Crystal & Space group & Functional & ΔE$_{f}$ [eV/atom] \\
\hline
Fe3S4 & C2/m & DFT-PBEsol & -0.57 \\